Task: estimate the DD-r2SCAN result for W on Ga's site in β-Ga2O3 (space group C2/m) (in its lowest form at each charge) (remark: not checked against measurements).
Answer: lowest principal value of the defect elastic dipole, q = +3, Fermi energy at the valence-band maximum (expansion positive) 4.1 eV, intermediate principal value of the elastic dipole tensor (positive = expansive) for charge state +3, Fermi level at the VBM 10.0 eV and elastic dipole tensor, max. principal value (q = +3, EF at VBM, > 0 for expansion) 13.0 eV

Task: estimate the r2SCAN+rVV10 result for a C atom (bonded to H and 2 C, and to Ru of the surface) of intact adsorbed acetylacetone (enol) on bare (0001)-oriented ruthenium surface (coverage 0.99 per nm²).
Answer: d_C-H 1.08 Å, shortest C-C bond distance 1.43 Å, longest C–C bond length 1.44 Å, distance from adsorbate C to the bonded surface Ru atom 2.18 Å and perpendicular height above the outermost heavy atom of the adsorbate-free substrate 2.3 Å

Task: estimate the PBEsol on HSE06 geometries result for Ti on Hf's site in monoclinic HfO2 (space group P21/c) (charge -2, spin 1, about C1 symmetry, nucleus: Ti with 7 O at 2.14 to 2.34 Å, part of the defect and with the most spin).
Answer: spin-up minus spin-down electron count in the atom's Voronoi cell 1.375 electrons

Task: estimate the transition-state theory on r2SCAN+rVV10 result for bis(ethylcyclopentadienyl)ruthenium adsorbed on a full inhibitor layer of tris(dimethylamino)(methyl)silane (bound by SiMe(NMe2)3 + H* → SiC5H15N2* + C2H7N; 1.4 per nm²), less one molecule per cell, on OH-terminated amorphous SiO2 (4.1 OH nm⁻²) (1.45 nm² cell, gas at 10 Pa) (remark: not checked against measurements; one patch of a glass that a learned potential made; the slab has a lower form; with estimated vibrations).
Answer: common logarithm of the fraction of sites occupied by the intact molecule at equilibrium at 250 °C, disregarding reactions -4.0

Q: What does a collision-limit estimate on CCSD(T)//PBE0-D3(BJ) give for the gas-phase reaction ScCl2(NEt2) → ScCl2 + NEt2 (remark: not checked against measurements)?
A: The log₁₀ of the upper-bound high-pressure-limit rate coefficient in s⁻¹ at 200 °C is -24.2, the log₁₀ of the upper-bound high-pressure-limit rate coefficient in s⁻¹ at 300 °C is -16.6 and the log₁₀ of the upper-bound high-pressure-limit rate coefficient in s⁻¹ at 400 °C is -11.2.

Task: estimate the PW6B95-D3(BJ)//ωB97X-D3(BJ) result for the gas-phase reaction MoOCl4 + Si(OCH3)(OSiH3)3 → MoO(OSi(OSiH3)3)Cl3 + CH3Cl (second reactant: a molecular model of a methoxy group; surface modeled: silica) (remark: not checked against measurements).
Answer: ΔH‡ (298 K, singlet path, vs. separated reactants) 168.5 kJ mol⁻¹

Q: What does HSE06 ΔSCF on r2SCAN+rVV10 geometries give for a surface N atom (bonded to H and Si, and to Ta of the adsorbate; donating an H bond to N; 0.1 Å above the adsorbate-free surface's top heavy atom) beside the adsorbed product of the step N-H* + Ta(NMe2)5 → N-Ta(NMe2)4* + HNMe2 on β-Si3N4(0001) (6.0 NH2/nm², 6.0 NH/nm²) (coverage 0.67 per nm²) (remark: its lab check passed, but had no case like this; the product may have lower forms)?
A: The N 1s XPS peak position on a binding-energy scale zeroed at the adsorbate-free surface's vacuum level and calibrated with one measured line is 401.11 eV and the N 1s core-level shift with respect to the substrate line is 0.67 eV.

Task: estimate the a collision-limit estimate on CCSD(T)//PBE0-D3(BJ) result for the gas-phase reaction AlF3(NHMe2) → AlF3 + HNMe2 (remark: not checked against measurements).
Answer: log₁₀ of the upper-bound high-pressure-limit rate coefficient in s⁻¹ at 200 °C -2.5, log₁₀ of the upper-bound high-pressure-limit rate coefficient in s⁻¹ at 300 °C 1.1 and log₁₀ of the upper-bound high-pressure-limit rate coefficient in s⁻¹ at 400 °C 3.6

Task: estimate the DFT (r2SCAN) result for a Ga atom (with a share of the trapped electrons; neighbours O at 1.90, 1.95 and 1.95 Å; nearest metal In at 2.92 Å; 1.5 Å from the defect) at an O vacancy (charge 0; the missing O was bonded to 1 In, 1 Ga and 2 Zn; nearest metals Ga at 1.5 Å, In at 1.9 Å, Zn at 2.2 Å, Zn at 2.5 Å and In at 3.5 Å) in a-InGaZnO4 (cooling rate 270 K/ps) (remark: a learned potential made the glass).
Answer: s-electron gain inside the atomic sphere vs. the same atom with no defect 0.10

Q: What does CCSD(T)//PBE0-D3(BJ) give for the gas-phase reaction MoCl4 + NH3 → MoCl3(NH2) + HCl (remark: not checked against measurements; the barrier from the reactants' complex may be much higher)?
A: The ΔH^‡ at 298 K for one step, referenced to isolated reactants is 50.6 kJ mol⁻¹.

Q: What does transition-state theory on r2SCAN+rVV10 give for the reaction Si-CH3 + HCl → Si-Cl + CH4 of one molecule with one Si-CH3 bond in OSG network (SiCOH) of composition Si27C18O45H54 with 1.5 silicon atoms per CH3 group (at one 1.84 Å bond picked as typical, with the attacked Si bonded to 3 O and 1 C, and the leaving C to 3 H and 1 Si at angles of 111°, 111° and 111° to the bond) (remark: not checked against measurements; the glass is a bond-switching model; no tunnelling or back reaction)?
A: The log₁₀(k0/s⁻¹) at 25 °C, with the zero-point term absorbed into the prefactor k0 is 13.0, the log10 of the reaction rate constant k in s⁻¹ at 400 °C, starting from the molecular precursor state beside the bond is -1.5, the log10 of the rate in s⁻¹, normalized per bond, at the equilibrium gas loading for 1 bar and 400 °C is -7.1, the log₁₀(k0/s⁻¹) at 400 °C, with the zero-point term absorbed into the prefactor k0 is 12.9, the log10 of the reaction rate constant k in s⁻¹ at 900 °C, starting from the molecular precursor state beside the bond is 4.6 and the log10 of the rate in s⁻¹, normalized per bond, at the equilibrium gas loading for 1 bar and 900 °C is -1.6.

Q: What does transition-state theory on RPBE//r2SCAN+rVV10 give for the reaction In(CH3)3(g) + NH2* → NH(In(CH3)2)* + CH4(g) (exchange with a surface group; the two bonds swap partners) at a surface Ga atom on otherwise uncovered (10-10) surface of GaN (a neighbouring N bears H, 1.32 nm² cell) (remark: not checked against measurements; a lower path may exist; other bonds change too)?
A: The log10(rate/s⁻¹) per free site from the gas at 1 Torr, 700 °C is -8.0, the log10(rate/s⁻¹) per free site from the gas at 1 Torr, 900 °C is -6.8 and the log10(rate/s⁻¹) per free site from the gas at 1 Torr, 1100 °C is -5.9.

Task: estimate the HSE06 + one-dimensional multiphonon theory result for a boron-on-carbon substitution in 4H-silicon carbide (on the quasi-cubic site of C, net spin 2 μB at charge +1 and 1 μB at charge 0) (remark: the carrier changes its orbital on the way; such values missed their lab check badly, and real capture can be far faster).
Answer: direct multiphonon hole capture cross-section at 300 K, charge state 0 5.8e-15 cm², direct multiphonon hole capture cross-section at 150 K, charge state 0 8.4e-15 cm², direct multiphonon hole capture cross-section at 450 K, charge state 0 4.6e-15 cm², Cp (300 K, direct multiphonon capture, defect charge q = 0 before capture) 5.3e-08 cm³/s and Ea(σp) near 300 K, q = 0 before capture -0.01 eV

Q: What does optB88-vdW//rev-vdW-DF2 give for the reaction Mo((CH3)3CN)* → Mo* + (CH3)3CN* on Si-terminated Mo3Si(110) (remark: the same calculation in rev-vdW-DF2 missed its lab check)?
A: The forward activation barrier from the adsorbed reactant is 1.08 eV.

Task: estimate the rev-vdW-DF2 result for atomic H coadsorbed with 4.6 preadsorbed CN per nm² on Mo(110) (1.75 nm² cell) (remark: this method missed its lab check on clean surfaces).
Answer: formation energy E_f with respect to gaseous H2 -0.52 eV

Q: What does DFT-PBEsol give for Ca and Hf co-doped wurtzite AlN (8.33% and 8.33% of cation sites, respectively) (stress-free, one quasi-random Al40Ca4Hf4N48 cell, single domain) (remark: not checked against measurements)?
A: The piezoelectric modulus e33 is 1.83 C/m2, the piezoelectric modulus e31 is -0.68 C/m2, the piezoelectric modulus e15 is -0.36 C/m2 and the piezoelectric modulus e31,f of a laterally clamped film is -1.48 C/m2.

Task: estimate the r2SCAN + Landauer transport result for Co substituting for Si at the Σ3 (112)[1-10] symmetric tilt grain boundary in fluorite CoSi2 (2.89 solute atoms per nm²) (remark: this method missed its lab check on pure metals' clean boundaries; what a magnetic solute adds depends strongly on the functional; the functionals differ on the solute's moment; may not be converged).
Answer: ΔγGB (specific resistance change from the clean GB) 0.29 fΩ m², specific resistance (resistance × area) 2.00 fΩ m², mean probability of electron backscattering at the interface 61.9 % and Landauer G/A 0.3092 ×10¹⁵ S/m²

Q: What does B2GP-PLYP-D3(BJ)//ωB97X-D3(BJ) give for gaseous GeMeF3 (name: trifluoro(methyl)germane) (remark: not checked against measurements)?
A: The vertical ionisation energy (VIE) is 13.16 eV, the adiabatic ionization potential is 11.94 eV, the EA (adiabatic) is 0.34 eV and the VDE (anion) is 2.68 eV.

Q: What does r2SCAN ΔSCF give for an O atom (neighbours In at 2.03 Å (which has 5 O), In at 2.03 Å (3 O), In at 2.12 Å (5 O); 2.92 Å from the defect) at an O vacancy holding one H (charge +1; as H on metal; the missing O was bonded to 1 In and 2 Zn; nearest metals In at 1.8 Å, Zn at 2.1 Å, Zn at 2.7 Å, In at 3.6 Å and In at 3.6 Å) in amorphous In-Zn oxide (In:Zn = 5:1) (remark: not checked against measurements; a learned potential made the glass; without the cell's charged background, about 0.2 eV higher per unit of positive charge)?
A: The XPS chemical shift ΔEb of the O 1s level relative to its mean in the defect-free film is 0.52 eV.

Task: estimate the LDA on PBEsol geometries result for a-Ru80P20 (melt-quenched) (remark: a learned potential made the glass).
Answer: electronic density of states at the Fermi energy 0.88 states/(eV atom)

Q: What does hybrid DFT (HSE06) give for the carbon-platinum pair (C_Si–Pt_Si) in diamond cubic silicon (space group #227) (charge -1, spin 1/2, about Cs symmetry, nucleus: Si with 4 Si at 2.35 to 2.37 Å, 6.02 Å from the atom with the most spin, mean of 2 alike) (remark: the isotropic part lacks core polarization)?
A: The eigenvalue of A(²⁹Si) closest to zero is -27.0 MHz, the median-magnitude eigenvalue of A(²⁹Si) is -27.6 MHz and the largest-magnitude principal value of the ²⁹Si hyperfine tensor is -38.3 MHz.

Task: estimate the RPBE on rescaled r2SCAN geometries result for a freestanding 0.76-nm-thick (100)-oriented thin film of rhodium (Rh) (space group #225) (4 atomic layers, with 6.9 H atoms/nm² adsorbed in an ordered layer on the top face) (remark: functionals differ widely on its moments).
Answer: DOS(EF) normalised by the number of atoms in the conductor 2.27 states/(eV atom)

Task: estimate the optB86b-vdW result for a MoS2 monolayer on a polar single-layer CuBiP2S6 substrate (2×2 on 1×1 cells, the polar layer strained to fit, the polar layer's dipole towards MoS2, which lies on its side with the Cu) (remark: not checked against measurements).
Answer: valence-band maximum (VBM) vs. vacuum above the slab -6.033 eV and CBM vs. vacuum (top surface) -4.354 eV

Q: What does r2SCAN+rVV10 give for one Xe atom in hydrogenated amorphous carbon (a-C:H) with 36% H (modelled as C96H54) (at one cell's bottleneck, in a ring of 21 C atoms, centred 1.62 Å from the nearest atom of the undisturbed glass, closest contact Xe to H 2.14 Å) (remark: the glass is a bond-switching model)?
A: The jump length across the barrier is 3.6 Å, the maximum displacement of any glass atom between the initial and final states of the hop is 1.0 Å, the saddle-point energy of that single hop relative to its higher-energy endpoint (lower-precision settings) is 1.23 eV and the hopping barrier for that one jump from its deeper minimum, using coarser settings is 3.05 eV.

Q: What does DFT-PBEsol give for O at the Σ13 (510)[001] symmetric tilt grain boundary in fcc Cu (one solute atom per 0.98 nm²) (remark: only its sign in r2SCAN was checked against measurements)?
A: The Rice-Wang strengthening energy per solute atom (positive = strengthening, negative = embrittling), solute left at its as-cleaved site is -1.02 eV.

Task: estimate the ωB97M-V//r2SCAN+rVV10 result for the ligand transfer F* + HCl → Cl* + HF, which hands Cl to a top Al atom (originally bonded to 2 O and 2 F) on amorphous Al2O3 with 7.2 F per nm² (1.11 nm² cell) (remark: not checked against measurements; one patch of a glass that a learned potential made; the surface is metastable, as it has a lower form).
Answer: adsorption energy E_ads prior to reaction, with negative values for exothermic adsorption -0.58 eV, reaction energy ΔE = E(separated products) − E(separated reactants) 0.21 eV, reaction energy to the adsorbed products, referenced to the separated reactants, excluding desorption -0.24 eV and desorption energy (E_des) of the gas-phase product 0.45 eV

Q: What does scalar-relativistic CCSD(T) give for an isolated neutral H–Y atom pair (lowest electronic state found, relative to the separate atoms) (remark: not checked against measurements)?
A: The interaction potential at an internuclear distance of 0.25 Å is 516.1 eV, the interaction potential at an internuclear distance of 0.3 Å is 355.7 eV, the interaction potential at an internuclear distance of 0.35 Å is 257.9 eV, the interaction potential at an internuclear distance of 0.4 Å is 192.3 eV, the interaction potential at an internuclear distance of 0.45 Å is 145.1 eV and the interaction potential at an internuclear distance of 0.5 Å is 110.3 eV.

Task: estimate the LDA + Kubo-Greenwood on PBEsol geometries result for scandium atoms randomly occupying silicon lattice sites in scandium monosilicide (ScSi) (space group #63) (6.2 per 100 lattice sites, or 12% of the Si sites, atoms at rest, averaged over directions) (remark: not checked against measurements).
Answer: residual electrical resistivity 161 μΩ cm and concentration-normalised residual resistivity of the defects 26 μΩ cm per % of sites

Q: What does binary-encounter-Bethe (BEB) theory on Hartree-Fock orbitals with an ωB97M-V threshold give for gaseous RhI4 (name: rhodium tetraiodide) (remark: not checked against measurements; its ionization threshold is unsure; Hartree-Fock's electronic state may differ from DFT's)?
A: The maximum total electron ionization cross section σ_max is 23.7 Å² and the position of the maximum in the electron ionisation cross-section is 58 eV.

Q: What does DFT (r2SCAN) give for an O atom (bonded to 3 In and 1 Zn; 2.62 Å from the defect) at interstitial H (charge -1; as H on metal; nearest metals In at 1.8 Å, In at 2.1 Å, Zn at 2.5 Å, Ga at 2.5 Å and Zn at 3.2 Å) in In-Ga-Zn oxide (amorphous, 4:2:3 metal atomic ratio) (remark: such values missed their lab check; a learned potential made the glass; usually not the lowest form at this charge)?
A: The nuclear quadrupole coupling constant C_Q of ¹⁷O is 3.78 MHz and the asymmetry ηQ of the quadrupole coupling tensor is 0.63.

Q: What does HISS give for substitutional N on the O site in amorphous Ga-Zn-O (Ga:Zn = 1:5) (at an O site originally bonded to Ga at 1.80 Å, Ga at 1.82 Å, Zn at 1.96 Å) (remark: a learned potential made the glass; not checked against measurements, and a related check on crystals missed; a single hole may be bound too weakly; one site in one model)?
A: The acceptor level (0/−) below Ec is 0.89 eV and the acceptor level (0/−) above Ev is 2.60 eV.

Task: estimate the r2SCAN-D4/SMD//B3LYP-D4 result for the conversion of Si(CH3)3(NHSi(NH2)3) and HF into Si(CH3)3(NH2) and SiF(NH2)3 in water (undissociated molecules at 1 mol/L in pure water, no explicit solvent) (remark: checked against only a few measurements; the continuum hydrates HF too weakly).
Answer: ΔrG(25 °C) -92.2 kJ mol⁻¹